HSE06 gives interstitial N2 in amorphous In-Zn-O (In:Zn = 1:3) (at a void-edge site hosting molecular N2 at q = 0, neither N coordinated to a metal, EF = EC, N2 gas reference) (remark: a learned potential made the glass; not checked against measurements; without dispersion; one site in one model) a charged-state formation energy (q = 0) of 1.99 eV.

DD-PBE0 predicts that the N2 interstitial in melt-quenched amorphous InGaZnO4 (quench rate: 270 K/ps) (at a void-edge site hosting molecular N2 at q = 0, neither N coordinated to a metal, EF = EC, N2 gas reference) (remark: a learned potential made the glass; not checked against measurements; without dispersion; one site in one model) has a charged-state formation energy (q = 0) of 0.87 eV.

optB88-vdW//rev-vdW-DF2 predicts that CCHCHCCCHO on Rh(211) (remark: the same calculation in rev-vdW-DF2 missed its lab check) has a formation energy (gas-phase references: CH4, H2O, H2) of 6.22 eV.

rev-vdW-DF2 gives Me-amd adsorbed on Al/Rh-terminated RhAl(110) (Me-amd: N,N'-dimethylacetamidinate) (remark: this method missed its lab check) a formation energy (gas-phase references: CH4, NH3, H2) of 3.16 eV.

rev-vdW-DF2 predicts that TiI2 adsorbed on Si-terminated TiSi(210) (axes b < c < a) (remark: this method missed its lab check) has an E_form (ref. Ti(s), HI(g), H2(g)) of -4.05 eV.

RPBE//rev-vdW-DF2 predicts that Mo(OH) on Mo(110) (remark: the same calculation in rev-vdW-DF2 missed its lab check) has an E_form (ref. Mo(s), H2O(g), H2(g)) of 0.36 eV.

r2SCAN+rVV10//rev-vdW-DF2 gives NiI adsorbed on Al/Ni-terminated NiAl(110) (remark: the same calculation in rev-vdW-DF2 missed its lab check) an E_form (ref. Ni(s), HI(g), H2(g)) of -0.77 eV.

rev-vdW-DF2 gives CH3C* on Al-terminated Al3Ta(110) (remark: this method missed its lab check) a formation energy ΔEf with respect to gaseous CH4 and H2 of 2.04 eV.